DFT results

At the ωB97M-V//r²SCAN+rVV10 level, the reaction N-H* + Ru(tmm)(CO)3 → N-Ru(CO)3(tmm·H)* (Ru(tmm)(CO)3 = tricarbonyl(trimethylenemethane)ruthenium) at a full inhibitor layer of trichloro(propyl)silane (bound by Si(nPr)Cl3 + H* → SiC3H7Cl2* + HCl; 2.6 per nm²), less one molecule per cell, on amorphous Si3N4 with 4.3 NH2 and 4.3 NH per nm² (1.16 nm² cell) (remark: not checked against measurements; its edge-sharing tetrahedra may be unusually reactive; one patch of a glass that a learned potential made; the slab has a lower form) shows an adsorbed-product state energy with respect to the isolated reactants of 0.52 eV.
At the rev-vdW-DF2 level, the reaction Rh(C2H4)(Cp)* → Rh(Cp)* + C2H4* on Rh(211) (remark: this method puts whole depositions too far uphill) shows a ΔrE for separately adsorbed species of -0.78 eV.
At the optB88-vdW//rev-vdW-DF2 level, the reaction SiH2OC(CH3)(CHC(CH3)(O))* → acac* + SiH2* on Ru/Si-terminated CsCl-type RuSi(110) (acac: acetylacetonate) (remark: not checked against measurements) shows a ΔrE for separately adsorbed species of 0.62 eV.
At the optB88-vdW//r²SCAN+rVV10 level, the reaction Et2S → C4H9S* + H* (by C-H scission, on the surface's metal atoms; Et2S = diethyl sulfide) on bare TiN(100) (1.16 nm² cell) (remark: not checked against measurements) shows an adsorbed-product state energy with respect to the isolated reactants of -0.48 eV.